Within r2SCAN, AuPd$_4$Sc$_5$ [P4/mmm, no. 123] is found to have an incompressibility of 121 GPa.
Within r2SCAN+U, FeMg$_3$O$_4$ [P2$_1$/m, no. 11] is found to have an electron effective mass for density of states calculations of 12 mₑ, an effective density of states at the conduction band edge at room temperature of 1e+21 per cm³, a CB1–CB2 separation within the CBM spin channel of 0.01 eV, an effective mass (holes) of 5.0 mₑ, an effective hole mass for density of states calculations of 12 mₑ and a N$_V$ (300 K) of 1.1e+21 per cm³.
Within r2SCAN+rVV10, PbSb4S7 [P21/m] is found to have a volume of 25.0 Å^3/atom.
vanadium tetrafluoride (VF$_4$) [Pnnm, no. 58] was studied in r2SCAN+U+rVV10, where its heat of formation equals -2.96 eV/atom. In experiments on VF4 (hexagonal), the formation enthalpy is -1403.3 kJ/mol, or -2.9088 eV/atom (298 K).
Within r2SCAN, Ga$_5$Rh$_3$Ca$_2$ [Ibam, no. 72] is found to have a heat of formation of -0.72 eV/atom.
Mg$_2$ScY [P4/mmm, no. 123] was studied in r2SCAN, where its L* (CIELAB colour) equals 79, its color coordinate a* equals 3, its CIELAB yellow-blue coordinate b* equals -2 and its CIELAB chroma equals 3.
Within r2SCAN+rVV10, K$_6$Cl$_5$F [C2/m, no. 12] is found to have a heat of formation of -2.37 eV/atom.
WCrCa$_2$O$_6$ [P$\bar{1}$, no. 2] was studied in r2SCAN+U, where its Cr-projected spin moment magnitude from a calculation with spin-orbit coupling equals 2.34 Bohr magnetons and its W-projected spin moment magnitude from a calculation with spin-orbit coupling equals 0.40 Bohr magnetons.
Within r2SCAN, BiPd$_5$ [C2/m, no. 12] is found to have a L* (CIELAB colour) of 83, a color coordinate a* of 0.00, a CIELAB yellow-blue coordinate b* of 3 and a CIELAB chroma of 3.
Within r2SCAN, Ni7P4 [P-6m2] is found to have a heat of formation of -0.42 eV/atom.
CuAgNa$_2$Cl$_5$ [Cmc2$_1$, no. 36] was studied in r2SCAN+U, where its saturation magnetisation μ_0M_s equals 0.056 T and its spin polarization at E$_F$ equals -100 %.
Within r2SCAN, Mn$_2$NbTi [Fm$\bar{3}$m, no. 225] is found to have a log-log slope of magnetic moment versus volume of 6.68 and a K of 186 GPa.
Within r2SCAN, Al$_2$Ni$_9$Fe [P4/mmm, no. 123] is found to have an energy width ΔE of the hyperbolic window of 0.00 eV and an average interband contribution to Im(ε) in the 800–2500 nm range of 53.
Bi$_4$AgLa$_2$ [P$\bar{4}$m2, no. 115] was studied in r2SCAN+rVV10, where its N_5d(E$_F$) of La in states/(eV·La atom) equals 0.33, its N_4f(E$_F$) of La in states/(eV·La atom) equals 0.12, its N_4d(E$_F$) of Ag in states/(eV·Ag atom) equals 0.082, its N_6s(E$_F$) of Bi in states/(eV·Bi atom) equals 0.023 and its N_6p(E$_F$) of Bi in states/(eV·Bi atom) equals 0.55.
Within r2SCAN+rVV10, KTl2In3Cl6 [C2/m] is found to have an occupation n_3p per K atom of 6.0, a centre of gravity of the occupied K 3p states with respect to the top of the valence band of -12.74 eV, an occupation n_6s per Tl atom of 1.9, a centre of gravity of the occupied Tl 6s states with respect to the top of the valence band of -4.06 eV, an occupation n_6p per Tl atom of 0.8 and an occupation n_5s per In atom of 1.9.
Within r2SCAN, Zn$_4$Ag$_3$PdSr$_2$ [P$\bar{4}$m2, no. 115] is found to have a heat of formation of -0.29 eV/atom.